With vdW-DF2, we obtain for a neutral Ag vacancy in AgCu2I4 (I-4) (35-atom cell, from the pure elements) (remark: doubtful: it includes the strain energy of another functional's geometry) an energy of formation of 0.42 eV. With PET-MAD-S 1.6 (machine-learned potential), we obtain for a neutral Pd interstitial in YPd2Si (P63/mmc) (32-atom cell, from the pure elements) an energy of formation of -0.52 eV. Calculations on a neutral vacancy on the Ga sublattice (site 2 of 8) in ordered GaP$_{0.875}$As$_{0.125}$ (P1) (32-atom cell, μ$_{i}$ = μ$_{i}$(pure element)) with r2SCAN yield an energy of formation of 4.68 eV. Calculations on a neutral vacancy on the Cd sublattice (site 4 of 4) in Cd$_{4}$Hg$_{2}$S$_{3}$Se$_{3}$ (Pmm2) (24-atom cell, μ$_{i}$ = μ$_{i}$(pure element)) with PBEsol yield an energy of formation of 3.69 eV. With SCAN+rVV10, we obtain for a neutral vacancy on the Hf sublattice (14-fold site) in Hf$_{6}$BGe$_{2}$ (P31m) (27-atom cell, μ$_{i}$ = μ$_{i}$(pure element)) (remark: doubtful: it includes the strain energy of another functional's geometry) an energy of formation of 4.12 eV. With r2SCAN, we obtain for a neutral Ti interstitial in TiGeO4 (Cm) (36-atom cell, from the pure elements) an energy of formation of -0.51 eV. With LDA, we obtain for a neutral vacancy on the Zn sublattice (site 2 of 7) in Zn$_{7}$S$_{5}$SeTe (R3m) (42-atom cell, μ$_{i}$ = μ$_{i}$(pure element)) (remark: doubtful: it includes the strain energy of another functional's geometry) an energy of formation of 2.45 eV. With HSE06, we obtain for neutral Sb on the Sc site (next to 3 S and 3 Sb) in Sc$_{4}$SbS$_{3}$ (P6$_{3}$/mmc) (48-atom cell, μ$_{i}$ = μ$_{i}$(pure element)) (remark: doubtful: it includes the strain energy of another functional's geometry) an energy of formation of 3.09 eV. Calculations on a neutral native Pb interstitial in ordered PbS$_{0.75}$Se$_{0.25}$ (Fmm2) (32-atom cell, μ$_{i}$ = μ$_{i}$(pure element)) with LDA (remark: doubtful: it includes the strain energy of another functional's geometry) yield an energy of formation of 2.69 eV. With WC, we obtain for a neutral Y-on-Pd antisite in YPdGa2 (Cmcm) (32-atom cell, from the pure elements) (remark: doubtful: it includes the strain energy of another functional's geometry) an energy of formation of 2.74 eV. With HSE06, we obtain for neutral Pt on the In site in Pt$_{3}$In (P6$_{3}$/mmc) (indium-rich, 24 atoms/cell) (remark: doubtful: it includes the strain energy of another functional's geometry) an energy of formation of 3.25 eV. Calculations on a neutral Fe-on-Pt antisite in FeRh2Pt (P4/mmm) (32-atom cell, from the pure elements) with PET-OMat-S (machine-learned potential) yield an energy of formation of 0.51 eV. With BLYP, we obtain for a neutral vacancy on the Sn sublattice (site 2 of 6) in ordered Sn$_{0.6}$Ge$_{0.3}$Si$_{0.1}$ (Cm) (30-atom cell, μ$_{i}$ = μ$_{i}$(pure element)) (remark: doubtful: it includes the strain energy of another functional's geometry) an energy of formation of -0.23 eV. Calculations on neutral Cu on the Rh site in RhCu$_{7}$ (Fm$\bar{3}$m) (rhodium-rich, 32 atoms/cell) with PBEsol yield an energy of formation of -0.12 eV. Calculations on neutral As on the Ga site in ordered Ga$_{0.5}$Al$_{0.5}$As$_{0.5}$Sb$_{0.5}$ (P$\bar{4}$m2) (32-atom cell, μ$_{i}$ = μ$_{i}$(pure element)) with PET-OMat-S (machine-learned potential) yield an energy of formation of 1.35 eV. Calculations on a neutral Li interstitial defect in Cs$_{2}$RbFeF$_{6}$ (Fm$\bar{3}$m) (30-atom cell, μ$_{i}$ = μ$_{i}$(pure element)) with PBEsol yield an energy of formation of -1.39 eV. With r2SCAN, we obtain for a neutral Ir vacancy (next to 2 Ir, 8 Nb and 2 Rh) in Nb4Ir3Rh (Pmmm) (32-atom cell, from the pure elements) an energy of formation of 3.34 eV. With rVV10, we obtain for neutral Hg on the Ca site in Ca$_{2}$HgBr$_{6}$ (C2/m) (27-atom cell, μ$_{i}$ = μ$_{i}$(pure element)) an energy of formation of 5.07 eV. Calculations on neutral Hf on the Zr site (site 1 of 2) in Hf$_{3}$Zr$_{2}$C$_{3}$N$_{2}$ (P1) (30-atom cell, μ$_{i}$ = μ$_{i}$(pure element)) with r2SCAN+SOC (remark: doubtful: it includes the strain energy of another functional's geometry) yield an energy of formation of -0.06 eV. With r2SCAN, we obtain for neutral Rh on the Ag site in Ba$_{8}$RhPtAg$_{2}$ (P2/m) (24-atom cell, μ$_{i}$ = μ$_{i}$(pure element)) an energy of formation of -0.05 eV. With rVV10, we obtain for a neutral S-on-Se antisite defect (SSe) (next to 3 Hf) in HfTaS₂Se₂ (No. 156) (24-atom supercell, elemental reference states) an energy of formation of -0.70 eV. Calculations on a neutral Pt interstitial in HfPt4Se10 (P-3m1) (45-atom cell, from the pure elements) with rVV10 yield an energy of formation of 0.99 eV. Calculations on a neutral Pt vacancy (site 2 of 4) in Pt9Pd2Sb (P4/mmm) (24-atom cell, from the pure elements) with r2SCAN+D3(BJ)-ATM+SOC (remark: doubtful: it includes the strain energy of another functional's geometry) yield an energy of formation of 1.07 eV. Calculations on a neutral H vacancy (1-fold site) in Sr2H3B5O11 (C2) (42-atom cell, from the pure elements) with PBEsol (remark: doubtful: the cell isn't fully relaxed) yield an energy of formation of 3.29 eV. Calculations on a neutral C vacancy (site 3 of 3) in GaSi3C3N (Pm) (32-atom cell, from the pure elements) with TM (remark: doubtful: it includes the strain energy of another functional's geometry) yield an energy of formation of 4.78 eV. With LDA, we obtain for a neutral O vacancy in layered antiperovskite Li7O2Br3 (I4/mmm) (24-atom cell, from the pure elements) (remark: doubtful: it includes the strain energy of another functional's geometry) an energy of formation of 7.03 eV. Calculations on a neutral H interstitial defect in NbCo$_{4}$Ag (F$\bar{4}$3m) (24-atom cell, μ$_{i}$ = μ$_{i}$(pure element)) with LDA (remark: doubtful: it includes the strain energy of another functional's geometry) yield an energy of formation of -0.25 eV. With SG4, we obtain for neutral Cu on the Ti site in TiPtAuCu (I$\bar{4}$m2) (32-atom cell, μ$_{i}$ = μ$_{i}$(pure element)) (remark: doubtful: it includes the strain energy of another functional's geometry) an energy of formation of 1.22 eV. Calculations on neutral Ti on the Ru site in Ti$_{3}$Ru$_{2}$Cu (P4/mmm) (24-atom cell, μ$_{i}$ = μ$_{i}$(pure element)) with r2SCAN yield an energy of formation of 2.16 eV. Calculations on a neutral vacancy on the W sublattice (6-fold site) in W$_{3}$B$_{2}$ (P4/mbm) (tungsten-rich, 30 atoms/cell) with r2SCAN+SOC yield an energy of formation of 1.68 eV. Calculations on a neutral Rb-on-Fr antisite in FrRbSb3 (Fmmm) (30-atom cell, from the pure elements) with SCAN+rVV10 (remark: doubtful: it includes the strain energy of another functional's geometry) yield an energy of formation of 0.11 eV. Calculations on a neutral vacancy on the Zn sublattice (site 4 of 4) in ordered Hg$_{0.2}$Zn$_{0.8}$S$_{0.6}$Se$_{0.4}$ (Imm2) (30-atom cell, μ$_{i}$ = μ$_{i}$(pure element)) with r2SCAN+rVV10 yield an energy of formation of 4.08 eV.